DFT results

Cu adatom on Ni(2 ML)/Cu(111), pseudomorphic; transition-state theory on r2SCAN+rVV10 with PBEsol's prefactor (remark: not checked against measurements; the added element's arrangement is assumed); per-path rate constant for hopping in the lowest-barrier direction at 25 °C 8.8e+10 s⁻¹
single Ru adatom on W_1ML/Ru(0001) (pseudomorphic); transition-state theory on RPBE with r2SCAN+rVV10's prefactor (remark: not checked against measurements; the added element's arrangement is assumed); per-path rate constant for hopping in the lowest-barrier direction at 25 °C 1e+06 s⁻¹; per-path rate constant for hopping in the lowest-barrier direction at 100 °C 2.1e+07 s⁻¹; per-path rate constant for hopping in the lowest-barrier direction at 250 °C 6.3e+08 s⁻¹; per-path rate constant for hopping in the lowest-barrier direction at 400 °C 4.2e+09 s⁻¹